Relaxed structures from a DFT study of these cases:
- interstitial F in VSi2 (P6222)
- a neutral Si vacancy in VSi2 (P6222)
- F trapped at a vacancy of Si in VSi2 (P6222)
- a neutral V vacancy in VSi2 (P6222)
- F trapped at a vacancy of V in VSi2 (P6222)
- F migration by the interstitial mechanism in VSi2 (P6222)

They can include metastable forms, forms that only their symmetry keeps from distorting, and reference structures, such as a clean host or a free molecule. Many lattices were held, and may come from another functional. Learned potentials proposed many of the starting structures, and made any amorphous part.

A supercell (1 F, 108 Si and 54 V atoms), relaxed in r2SCAN:
163
Lattice="0 0 12.6569 13.5951 0 0 -6.7976 11.7737 0" pbc="T T T"
Si 1.214 0.645 0.96
Si 5.65 0.637 1.045
Si 10.159 0.64 1.047
V 3.428 1.961 1.025
V 7.927 1.96 1.045
V 12.425 1.964 0.989
Si 5.696 3.285 1.047
Si 10.195 3.292 1.032
Si -1.195 4.572 1.027
Si 7.894 4.563 1.048
V 10.18 5.892 1.038
Si 7.957 7.212 1.049
Si -3.428 8.485 1.045
V -5.66 9.807 1.041
V -1.129 9.814 1.05
Si -3.347 11.126 1.05
Si 5.667 11.106 1.026
Si 1.147 3.272 1.071
Si 3.369 4.558 1.057
V 1.119 5.88 1.074
V 5.661 5.883 1.051
Si -1.116 7.218 1.05
Si 3.424 7.207 1.06
Si 1.102 8.488 1.057
Si 5.633 8.473 1.053
V 3.402 9.811 1.059
Si 1.164 11.136 1.05
Si -0.1 0.84 2.844
Si 11.28 2.686 3.125
V -0.047 4.071 3.107
Si -2.285 5.241 3.146
V 6.803 0 3.161
Si 4.564 1.261 3.156
Si 9.059 1.278 3.159
Si 2.444 2.659 3.151
Si 6.802 2.652 3.158
V 4.555 3.94 3.163
V 9.056 3.93 3.153
Si 2.267 5.204 3.176
Si 6.802 5.202 3.161
Si -0.004 6.63 3.169
Si 4.53 6.564 3.166
Si 9.058 6.576 3.157
V 6.796 7.819 3.163
V -2.269 7.863 3.165
V 2.265 7.851 3.167
Si -4.513 9.112 3.159
Si 0 9.14 3.162
Si 4.517 9.102 3.17
Si 6.817 10.312 3.207
Si -2.261 10.493 3.166
Si 2.258 10.492 3.164
V -4.532 11.755 3.157
V 4.515 11.758 3.175
F 0.167 2.217 3.808
Si 3.46 0.617 5.272
Si 7.96 0.641 5.272
Si 12.431 0.555 5.332
V 5.681 1.957 5.277
V 10.199 1.968 5.268
Si 3.407 3.312 5.287
Si 7.903 3.283 5.271
Si 1.161 4.556 5.289
Si 5.706 4.562 5.277
Si 10.173 4.602 5.266
V -1.143 5.907 5.273
V 3.403 5.887 5.282
V 7.93 5.888 5.275
Si -3.429 7.221 5.274
Si 1.11 7.213 5.282
Si 5.635 7.204 5.278
Si -1.105 8.493 5.273
Si 3.421 8.477 5.283
Si 7.961 8.478 5.276
V -3.394 9.807 5.274
V 1.134 9.81 5.277
V 5.653 9.78 5.298
Si -5.71 11.139 5.27
Si -1.145 11.13 5.275
Si 3.355 11.121 5.283
V 1.268 1.914 5.433
Si -1.307 3.411 5.351
Si 1.107 0.607 7.421
Si 5.638 0.632 7.38
Si 10.172 0.64 7.383
V -1.124 1.971 7.368
V 3.394 1.957 7.378
V 7.937 1.964 7.381
Si 1.158 3.297 7.411
Si 5.697 3.286 7.384
Si 10.228 3.299 7.379
Si -1.148 4.606 7.418
Si 3.377 4.569 7.398
Si 7.9 4.563 7.384
V -3.404 5.895 7.39
V 1.135 5.893 7.388
V 5.661 5.881 7.387
Si -1.105 7.224 7.386
Si 3.422 7.206 7.391
Si 7.956 7.208 7.385
Si -3.43 8.487 7.385
Si 1.106 8.489 7.386
Si 5.631 8.469 7.394
V -1.132 9.812 7.383
V 3.394 9.804 7.391
V 7.922 9.798 7.383
Si -3.367 11.124 7.387
Si 1.164 11.137 7.384
Si 5.68 11.11 7.403
V 6.799 0.002 9.49
Si -0.005 1.28 9.489
Si 4.54 1.279 9.489
Si 9.063 1.276 9.488
Si 2.276 2.646 9.492
Si 6.799 2.647 9.488
Si 11.327 2.649 9.483
V 0.002 3.927 9.499
V 4.537 3.925 9.495
V 9.063 3.925 9.488
Si -2.274 5.205 9.498
Si 2.263 5.2 9.502
Si 6.798 5.198 9.493
Si 0.001 6.58 9.496
Si 4.529 6.569 9.497
Si 9.059 6.575 9.491
V 2.264 7.85 9.498
V 6.796 7.847 9.494
V -2.266 7.851 9.494
Si -4.531 9.123 9.49
Si 0 9.127 9.493
Si 4.527 9.119 9.498
Si -2.264 10.496 9.49
Si 2.264 10.498 9.494
Si 6.796 10.49 9.489
V -4.526 11.77 9.495
V 4.529 11.772 9.492
Si 3.439 0.633 11.589
Si 7.962 0.636 11.597
Si 12.49 0.63 11.586
V 1.132 1.97 11.584
V 5.667 1.96 11.596
V 10.197 1.96 11.592
Si -1.163 3.297 11.581
Si 3.371 3.293 11.597
Si 7.899 3.286 11.595
Si 1.157 4.559 11.616
Si 5.692 4.563 11.6
Si 10.217 4.566 11.593
V -1.137 5.895 11.597
V 3.397 5.887 11.609
V 7.93 5.886 11.599
Si -3.427 7.214 11.595
Si 1.107 7.207 11.607
Si 5.637 7.205 11.601
Si -1.104 8.489 11.601
Si 3.424 8.483 11.607
Si 7.959 8.481 11.599
V -3.397 9.81 11.596
V 1.135 9.809 11.603
V 5.669 9.8 11.596
Si -5.694 11.12 11.579
Si -1.155 11.133 11.596
Si 3.37 11.13 11.6

A supercell (1 F, 108 Si and 54 V atoms), relaxed in r2SCAN:
163
Lattice="0 0 12.6569 13.5951 0 0 -6.7976 11.7737 0" pbc="T T T"
Si 1.079 3.316 0.932
Si 1.096 0.639 1.035
Si 10.167 0.637 1.046
V 3.413 1.965 1.016
V 7.936 1.961 1.045
V 12.454 1.958 1.042
Si 5.71 3.285 1.036
Si 10.223 3.283 1.046
Si -1.183 4.568 1.049
Si 3.365 4.56 1.045
Si 7.917 4.561 1.033
Si 5.635 0.639 1.062
V -3.398 5.887 1.05
V 1.129 5.881 1.059
V 5.66 5.878 1.051
Si -1.105 7.211 1.055
Si 3.422 7.21 1.056
Si 7.962 7.213 1.05
Si -3.427 8.491 1.055
Si 1.105 8.487 1.059
Si 5.633 8.483 1.055
V -5.667 9.813 1.053
V -1.133 9.813 1.059
V 3.398 9.81 1.054
Si -3.373 11.146 1.053
Si 1.16 11.136 1.054
Si 5.688 11.132 1.052
Si 2.146 2.625 2.875
Si 6.813 2.66 3.148
V 4.615 3.991 3.117
Si 6.846 5.23 3.121
V 6.797 0 3.161
Si -0.01 1.264 3.164
Si 4.516 1.286 3.177
Si 9.063 1.27 3.155
Si 11.32 2.64 3.153
V -0.012 3.91 3.153
V 9.074 3.931 3.152
Si -2.271 5.202 3.161
Si 2.271 5.167 3.19
Si 0.003 6.578 3.166
Si 4.541 6.584 3.163
Si 9.077 6.591 3.158
V 2.265 7.844 3.166
V -2.264 7.858 3.162
V 6.804 7.859 3.159
Si -4.532 9.138 3.166
Si 0 9.127 3.165
Si 4.529 9.125 3.159
Si -2.27 10.507 3.164
Si 2.261 10.493 3.162
Si 6.791 10.49 3.166
V -4.547 11.767 3.163
V 4.518 11.76 3.152
F 2.524 2.811 4.648
Si 5.864 4.648 5.227
Si 3.457 0.556 5.312
Si 7.968 0.633 5.272
Si 12.438 0.605 5.264
V 5.709 1.95 5.271
V 10.192 1.96 5.27
Si -1.198 3.288 5.264
Si 7.949 3.272 5.269
Si 10.22 4.571 5.271
Si 1.004 4.698 5.282
V -1.16 5.908 5.275
V 3.415 5.892 5.276
V 7.967 5.896 5.272
Si -3.417 7.217 5.276
Si 1.102 7.242 5.279
Si 5.645 7.233 5.276
Si -1.11 8.493 5.275
Si 3.427 8.489 5.27
Si 7.964 8.49 5.275
V -3.388 9.803 5.28
V 1.131 9.814 5.276
V 5.656 9.802 5.273
Si -5.712 11.134 5.284
Si -1.142 11.123 5.276
Si 3.361 11.126 5.271
V 0.961 1.886 5.383
Si 3.883 3.455 5.521
Si 1.105 0.603 7.416
Si 5.64 0.629 7.393
Si 10.168 0.632 7.378
V 3.423 1.944 7.433
V -1.121 1.959 7.364
V 7.932 1.964 7.383
Si 1.168 3.29 7.373
Si 5.727 3.294 7.411
Si 10.229 3.285 7.378
Si -1.165 4.566 7.381
Si 3.324 4.603 7.449
Si 7.916 4.568 7.381
V -3.397 5.887 7.385
V 1.133 5.907 7.398
V 5.668 5.887 7.384
Si -1.109 7.218 7.39
Si 3.432 7.224 7.385
Si 7.961 7.213 7.386
Si -3.427 8.485 7.389
Si 1.103 8.494 7.392
Si 5.64 8.486 7.388
V -1.13 9.807 7.39
V 3.398 9.809 7.384
V 7.927 9.802 7.392
Si -3.365 11.113 7.409
Si 1.163 11.135 7.388
Si 5.684 11.121 7.389
Si -0.007 1.274 9.487
Si 4.537 1.273 9.498
Si 9.067 1.27 9.489
Si 6.806 2.637 9.504
Si 11.329 2.641 9.485
Si 2.261 2.656 9.491
V 0 3.926 9.482
V 4.534 3.93 9.495
V 9.067 3.92 9.487
Si -2.265 5.198 9.49
Si 2.257 5.219 9.518
Si 6.802 5.197 9.49
Si -0.009 6.581 9.497
Si 4.535 6.575 9.495
Si 9.066 6.573 9.493
V -2.265 7.849 9.497
V 2.265 7.849 9.495
V 6.799 7.847 9.494
Si -4.53 9.122 9.498
Si 0.001 9.126 9.501
Si 4.531 9.123 9.495
Si -2.259 10.494 9.505
Si 2.266 10.494 9.495
Si 6.794 10.493 9.496
V -4.531 11.77 9.502
V 0.004 11.768 9.498
V 4.527 11.767 9.491
Si 3.426 0.63 11.591
Si 7.962 0.634 11.601
Si 12.489 0.631 11.597
V 1.128 1.953 11.572
V 5.666 1.959 11.603
V 10.199 1.961 11.597
Si -1.167 3.286 11.588
Si 3.37 3.292 11.59
Si 7.907 3.285 11.595
Si 1.152 4.59 11.573
Si 5.693 4.565 11.597
Si 10.222 4.564 11.596
V -1.137 5.89 11.6
V 3.4 5.892 11.606
V 7.934 5.889 11.596
Si -3.426 7.213 11.602
Si 1.103 7.218 11.608
Si 5.642 7.21 11.599
Si -1.108 8.49 11.607
Si 3.425 8.484 11.605
Si 7.957 8.487 11.603
V -3.4 9.811 11.606
V 1.133 9.81 11.605
V 5.665 9.806 11.604
Si -5.693 11.128 11.599
Si -1.157 11.137 11.61
Si 3.372 11.132 11.6

A supercell (1 F, 107 Si and 54 V atoms), relaxed in r2SCAN:
162
Lattice="0 0 12.6569 13.5951 0 0 -6.7976 11.7737 0" pbc="T T T"
F 0.717 0.955 0.842
V -1.106 1.949 1.03
V 7.923 9.757 1.04
Si 5.599 11.059 1.048
Si 5.625 0.63 1.063
Si 10.157 0.642 1.052
V 3.471 2.019 1.057
V 7.934 1.962 1.057
Si 5.719 3.296 1.06
Si 10.22 3.293 1.053
Si 1.234 3.386 1.076
Si -1.156 4.555 1.06
Si 3.409 4.591 1.058
Si 7.913 4.567 1.056
V -3.39 5.885 1.054
V 1.149 5.904 1.058
V 5.671 5.891 1.055
Si -1.103 7.213 1.056
Si 3.425 7.216 1.054
Si 7.968 7.211 1.052
Si -3.426 8.5 1.055
Si 1.106 8.495 1.054
Si 5.637 8.464 1.053
V -1.141 9.818 1.052
V 3.389 9.806 1.051
Si 1.153 11.136 1.054
Si -3.471 11.188 1.063
V 11.335 0.012 3.15
Si 2.246 2.583 3.147
Si -2.273 10.506 3.148
Si 6.826 10.546 3.108
Si 4.533 1.273 3.172
Si 9.067 1.277 3.168
Si 6.805 2.644 3.17
Si 11.34 2.648 3.151
V 0.008 3.921 3.168
V 4.539 3.918 3.161
V 9.069 3.922 3.166
Si -2.261 5.2 3.165
Si 2.268 5.186 3.167
Si 6.801 5.2 3.164
Si 0.001 6.572 3.166
Si 4.532 6.575 3.162
Si 9.067 6.567 3.163
V -2.265 7.847 3.165
V 2.266 7.848 3.164
V 6.799 7.849 3.16
Si -4.534 9.114 3.159
Si -0.004 9.127 3.162
Si 4.541 9.129 3.155
Si 2.267 10.499 3.161
V -4.525 11.755 3.226
V 0.007 11.771 3.168
Si 0.014 1.29 3.255
V 5.668 9.822 5.248
Si 7.959 0.64 5.276
Si 12.476 0.649 5.286
Si 3.426 0.652 5.287
V 1.135 1.975 5.323
V 5.668 1.964 5.277
V 10.198 1.966 5.276
Si -1.157 3.288 5.279
Si 3.365 3.287 5.266
Si 7.906 3.287 5.276
Si 1.158 4.56 5.281
Si 5.692 4.562 5.274
Si 10.227 4.562 5.275
V -1.134 5.889 5.276
V 3.4 5.888 5.271
V 7.931 5.886 5.273
Si -3.428 7.211 5.271
Si 1.107 7.211 5.273
Si 5.64 7.21 5.27
Si -1.105 8.489 5.272
Si 3.43 8.492 5.267
Si 7.954 8.492 5.269
V -3.405 9.821 5.263
V 1.134 9.814 5.272
Si -5.693 11.138 5.285
Si -1.161 11.135 5.272
Si 3.374 11.137 5.269
Si 1.1 0.632 7.394
Si 5.635 0.64 7.387
Si 10.164 0.638 7.381
V -1.132 1.964 7.39
V 3.397 1.964 7.394
V 7.93 1.963 7.385
Si 1.164 3.296 7.402
Si 5.692 3.288 7.387
Si 10.227 3.287 7.386
Si -1.158 4.564 7.386
Si 3.373 4.561 7.383
Si 7.903 4.562 7.383
V -3.395 5.888 7.382
V 1.134 5.889 7.386
V 5.666 5.89 7.381
Si -1.104 7.213 7.383
Si 3.426 7.213 7.379
Si 7.962 7.213 7.378
Si -3.423 8.489 7.38
Si 1.106 8.488 7.382
Si 5.637 8.492 7.372
V -5.662 9.81 7.384
V -1.132 9.813 7.383
V 3.4 9.813 7.378
Si -3.367 11.134 7.379
Si 1.159 11.136 7.382
Si 5.689 11.133 7.378
Si 0.008 1.281 9.507
Si 4.526 1.268 9.508
Si 9.059 1.274 9.494
Si 2.26 2.634 9.51
Si 6.794 2.646 9.497
Si 11.328 2.645 9.499
V -0.005 3.915 9.502
V 4.526 3.92 9.499
V 9.059 3.924 9.493
Si -2.265 5.198 9.493
Si 2.264 5.198 9.493
Si 6.795 5.199 9.49
Si -0.003 6.57 9.494
Si 4.529 6.572 9.487
Si 9.063 6.57 9.491
V -2.267 7.846 9.491
V 2.265 7.849 9.492
V 6.794 7.843 9.482
Si -4.531 9.124 9.488
Si -0.003 9.123 9.492
Si 4.53 9.121 9.486
Si -2.269 10.495 9.492
Si 2.263 10.495 9.488
Si 6.792 10.486 9.483
V -4.527 11.768 9.476
V -0.002 11.769 9.497
V 4.527 11.767 9.488
Si -5.667 11.08 11.541
Si 3.387 0.647 11.627
Si 7.947 0.641 11.604
Si 12.43 0.624 11.571
V 5.653 1.97 11.616
V 10.188 1.965 11.608
Si -1.172 3.289 11.609
Si 3.367 3.296 11.608
Si 7.902 3.286 11.604
Si 1.145 4.577 11.599
Si 5.693 4.566 11.601
Si 10.22 4.563 11.6
V -1.141 5.886 11.607
V 3.394 5.893 11.597
V 7.935 5.88 11.599
Si -3.421 7.208 11.602
Si 1.101 7.216 11.601
Si 5.637 7.202 11.592
Si -1.11 8.491 11.603
Si 3.43 8.486 11.597
Si 7.962 8.46 11.587
V -3.402 9.812 11.602
V 1.125 9.816 11.598
V 5.678 9.796 11.606
Si -1.177 11.142 11.608
Si 3.353 11.136 11.6
V 1.089 1.946 11.678

A supercell (1 F, 107 Si and 54 V atoms), relaxed in r2SCAN:
162
Lattice="0 0 12.6569 13.5951 0 0 -6.7976 11.7737 0" pbc="T T T"
F 1.119 0.202 0.339
Si 5.656 0.643 1.063
Si 10.14 0.649 1.053
V 3.487 2.009 1.057
V 7.932 1.967 1.056
V 12.397 1.996 1.056
Si 1.155 3.201 1.083
Si 5.716 3.303 1.055
Si 10.228 3.297 1.065
Si -1.152 4.561 1.058
Si 3.366 4.565 1.052
Si 7.911 4.57 1.057
V -3.399 5.896 1.058
V 1.136 5.88 1.057
V 5.668 5.894 1.054
Si -1.103 7.213 1.057
Si 3.425 7.209 1.056
Si 7.964 7.207 1.059
Si -3.422 8.498 1.056
Si 1.107 8.486 1.055
Si 5.634 8.478 1.05
V -5.66 9.806 1.072
V -1.127 9.818 1.057
V 3.391 9.812 1.052
Si 1.156 11.133 1.056
Si 5.583 11.105 1.06
Si -3.35 11.171 1.084
Si 0.057 1.278 3.096
Si 2.263 2.59 3.146
Si 6.811 10.535 3.134
V 11.316 0.019 3.155
Si 4.543 1.267 3.173
Si 9.057 1.284 3.172
Si 6.802 2.649 3.17
Si 11.329 2.652 3.18
V 0 3.924 3.17
V 4.535 3.917 3.155
V 9.062 3.933 3.17
Si -2.265 5.206 3.167
Si 2.265 5.183 3.163
Si 6.798 5.203 3.163
Si 0.003 6.571 3.166
Si 4.53 6.572 3.161
Si 9.065 6.574 3.17
V -2.266 7.845 3.167
V 2.267 7.844 3.166
V 6.8 7.862 3.153
Si -4.527 9.124 3.164
Si 0.003 9.121 3.166
Si 4.534 9.127 3.155
Si -2.249 10.49 3.172
Si 2.267 10.504 3.167
V -4.51 11.745 3.215
V 0.012 11.77 3.174
Si 12.507 0.666 5.229
Si 3.427 0.649 5.282
Si 7.96 0.642 5.281
V 1.133 1.969 5.282
V 5.669 1.965 5.279
V 10.196 1.966 5.278
Si -1.159 3.292 5.279
Si 3.365 3.287 5.265
Si 7.904 3.29 5.278
Si 1.16 4.564 5.279
Si 5.689 4.564 5.273
Si 10.224 4.566 5.277
V -1.133 5.891 5.278
V 3.398 5.89 5.271
V 7.929 5.889 5.273
Si -3.427 7.214 5.274
Si 1.108 7.212 5.275
Si 5.639 7.212 5.269
Si -1.104 8.489 5.277
Si 3.428 8.491 5.27
Si 7.956 8.491 5.266
V -3.402 9.822 5.27
V 1.135 9.815 5.275
V 5.667 9.818 5.253
Si -5.694 11.142 5.276
Si -1.155 11.136 5.281
Si 3.378 11.139 5.275
Si 5.677 11.154 7.345
Si 1.101 0.64 7.385
Si 5.636 0.64 7.387
Si 10.164 0.643 7.383
V -1.133 1.964 7.38
V 3.398 1.965 7.387
V 7.929 1.966 7.386
Si 1.16 3.287 7.393
Si 5.692 3.292 7.386
Si 10.226 3.292 7.386
Si -1.159 4.564 7.388
Si 3.369 4.563 7.385
Si 7.901 4.568 7.385
V -3.396 5.891 7.385
V 1.132 5.887 7.388
V 5.664 5.892 7.382
Si -1.105 7.213 7.386
Si 3.426 7.214 7.381
Si 7.959 7.216 7.379
Si -3.423 8.491 7.382
Si 1.105 8.489 7.385
Si 5.636 8.493 7.374
V -5.664 9.809 7.366
V -1.132 9.813 7.388
V 3.398 9.815 7.379
Si -3.371 11.136 7.383
Si 1.16 11.138 7.385
Si 6.761 10.486 9.422
V 2.263 0.003 9.493
V 6.798 0.001 9.496
Si -0.004 1.261 9.504
Si 4.535 1.28 9.497
Si 9.06 1.28 9.493
Si 2.26 2.635 9.507
Si 11.329 2.648 9.495
Si 6.797 2.654 9.496
V -0.003 3.914 9.505
V 4.528 3.925 9.496
V 9.062 3.929 9.493
Si -2.268 5.202 9.496
Si 2.26 5.196 9.5
Si 6.795 5.205 9.492
Si -0.002 6.573 9.496
Si 4.528 6.572 9.49
Si 9.062 6.577 9.493
V 2.265 7.85 9.495
V -2.27 7.854 9.495
V 6.795 7.851 9.487
Si -4.537 9.131 9.486
Si -0.002 9.125 9.495
Si 4.526 9.122 9.49
Si -2.269 10.502 9.497
Si 2.265 10.498 9.491
V 4.528 11.772 9.488
Si -5.687 11.015 11.464
Si 7.956 0.641 11.606
Si 3.454 0.651 11.609
Si 12.434 0.659 11.607
V 1.119 1.953 11.628
V 5.671 1.97 11.612
V 10.19 1.967 11.605
Si -1.174 3.299 11.608
Si 3.376 3.291 11.608
Si 7.904 3.293 11.604
Si 1.158 4.543 11.622
Si 5.691 4.571 11.6
Si 10.219 4.568 11.605
V -1.135 5.888 11.603
V 3.393 5.891 11.601
V 7.933 5.891 11.602
Si -3.419 7.21 11.605
Si 1.103 7.205 11.605
Si 5.636 7.21 11.597
Si -1.106 8.489 11.606
Si 3.421 8.485 11.603
Si 7.964 8.463 11.609
V -3.399 9.816 11.609
V 1.131 9.811 11.601
V 5.687 9.814 11.606
Si -1.156 11.136 11.607
Si 3.363 11.137 11.6

A supercell (1 F, 108 Si and 53 V atoms), relaxed in r2SCAN:
162
Lattice="0 0 12.6569 13.5951 0 0 -6.7976 11.7737 0" pbc="T T T"
Si 1.193 0.677 0.938
V 3.388 1.976 1.035
Si 10.225 3.285 1.045
V 10.198 5.874 1.049
Si 7.959 7.196 1.048
Si -3.432 8.485 1.044
Si 5.635 8.481 1.046
V 7.923 9.756 0.978
Si 5.614 0.635 1.051
Si 10.172 0.636 1.056
V -1.096 1.952 1.079
V 7.93 1.96 1.051
Si 1.169 3.284 1.061
Si 5.683 3.283 1.054
Si -1.159 4.564 1.054
Si 3.37 4.566 1.054
Si 7.899 4.555 1.051
V 1.131 5.898 1.055
V 5.66 5.884 1.055
Si -1.11 7.209 1.053
Si 3.422 7.213 1.056
Si 1.094 8.495 1.06
V -1.159 9.815 1.066
V 3.397 9.816 1.054
Si -3.496 11.137 1.101
Si 1.157 11.139 1.055
Si 5.74 11.159 1.061
Si 4.494 1.271 3.145
Si -4.517 9.094 3.145
Si 6.701 10.341 3.102
V 6.776 0 3.164
V 11.337 0.003 3.164
Si 9.059 1.276 3.162
Si -0.089 1.46 3.228
Si 6.779 2.635 3.157
Si 2.264 2.659 3.178
Si 11.295 2.68 3.162
V 4.528 3.926 3.169
V 9.059 3.922 3.162
V -0.002 3.98 3.166
Si -2.27 5.212 3.163
Si 2.267 5.197 3.166
Si 6.793 5.189 3.161
Si -0.005 6.585 3.166
Si 4.529 6.564 3.164
Si 9.063 6.573 3.161
V -2.267 7.844 3.158
V 6.802 7.814 3.16
V 2.262 7.852 3.164
Si -0.017 9.14 3.17
Si 4.496 9.095 3.165
Si -2.305 10.5 3.184
Si 2.262 10.499 3.166
F -5.642 11.697 3.181
Si 3.303 0.633 5.226
Si 7.954 0.636 5.272
Si 12.541 0.613 5.263
V 1.125 2.012 5.339
V 5.638 1.959 5.261
V 10.196 1.959 5.273
Si -1.162 3.292 5.28
Si 3.361 3.285 5.277
Si 7.892 3.28 5.268
Si 1.161 4.578 5.277
Si 5.686 4.565 5.273
Si 10.218 4.561 5.271
V -1.137 5.889 5.273
V 3.402 5.9 5.277
V 7.927 5.878 5.271
Si -3.429 7.208 5.275
Si 1.104 7.219 5.276
Si 5.642 7.213 5.271
Si -1.114 8.491 5.274
Si 3.427 8.49 5.282
Si 7.966 8.502 5.267
V -3.407 9.797 5.295
V 1.132 9.815 5.276
V 5.701 9.823 5.251
Si -1.182 11.137 5.277
Si 3.376 11.138 5.271
Si -5.604 11.108 5.409
Si 5.627 0.641 7.381
Si 10.169 0.636 7.38
Si 1.109 0.654 7.426
V -1.13 1.958 7.376
V 3.401 1.964 7.389
V 7.926 1.961 7.379
Si 1.165 3.306 7.392
Si 5.687 3.282 7.379
Si 10.224 3.283 7.379
Si -1.162 4.568 7.386
Si 3.374 4.572 7.383
Si 7.901 4.557 7.38
V 1.134 5.899 7.388
V 5.665 5.888 7.382
V 10.196 5.88 7.381
Si -1.105 7.212 7.385
Si 3.43 7.216 7.387
Si 7.957 7.202 7.38
Si -3.432 8.485 7.394
Si 1.103 8.493 7.384
Si 5.641 8.493 7.381
V -1.136 9.814 7.385
V 3.4 9.815 7.383
V 7.93 9.793 7.436
Si -3.369 11.145 7.382
Si 1.159 11.138 7.383
Si 5.698 11.128 7.383
V 2.271 0 9.494
V 6.797 0 9.492
V 11.326 0.001 9.493
Si -0.012 1.277 9.492
Si 4.529 1.274 9.495
Si 9.063 1.275 9.491
Si 6.794 2.645 9.488
Si 11.328 2.647 9.491
Si 2.271 2.656 9.482
V -0.002 3.929 9.491
V 4.534 3.926 9.492
V 9.063 3.921 9.49
Si -2.264 5.199 9.491
Si 2.267 5.205 9.494
Si 6.796 5.195 9.489
Si -0.002 6.579 9.494
Si 4.534 6.575 9.492
Si 9.064 6.568 9.489
V -2.263 7.847 9.492
V 6.796 7.845 9.493
V 2.266 7.853 9.493
Si -4.525 9.118 9.504
Si -0.003 9.129 9.496
Si 4.53 9.128 9.494
Si -2.268 10.499 9.49
Si 2.265 10.499 9.494
Si 6.787 10.499 9.496
Si 3.429 0.629 11.605
Si 7.955 0.637 11.601
Si 12.495 0.646 11.603
V 1.132 1.982 11.555
V 5.662 1.96 11.599
V 10.198 1.959 11.602
Si -1.154 3.281 11.603
Si 3.366 3.289 11.592
Si 7.901 3.28 11.6
Si 1.159 4.573 11.603
Si 5.692 4.562 11.599
Si 10.226 4.558 11.596
V -1.133 5.886 11.601
V 3.399 5.894 11.602
V 7.931 5.874 11.594
Si -3.422 7.2 11.599
Si 1.104 7.217 11.604
Si 5.636 7.205 11.597
Si -1.111 8.492 11.604
Si 3.426 8.491 11.605
Si 7.962 8.467 11.59
V -3.396 9.811 11.594
V 1.129 9.814 11.605
V 5.668 9.815 11.608
Si -5.688 11.125 11.567
Si -1.17 11.133 11.603
Si 3.371 11.138 11.604
